First-principles data

TiCo6Si3Ge3 [P3m1] / LDA (VWN) (remark: doubtful: it includes the strain energy of another functional's geometry) / formation energy referenced to the P6/mmm phases of TiCo₆Ge₆ and TiCo₆Si₆ 15.09 meV/atom